Simulation summary

Formula & Space group & System & Method & Result \\
\hline
CoTi$_2$Si$_2$ & P4/mbm & neutral Ti vacancy, 30-atom host supercell & r²SCAN & mean outward shift of the defect site's first shell of neighbours -0.023 Å; largest shift of a host atom 0.243 Å \\
Li2UN2 & P-3m1 & neutral U vacancy, 30-atom cell & r²SCAN & density of states within about 0.4 eV of the Fermi level 0.283 states/eV per atom; spin polarisation near the Fermi level 97.96 %; net spin moment of the cell 6 μB; largest spin moment on one atom 1.761 μB \\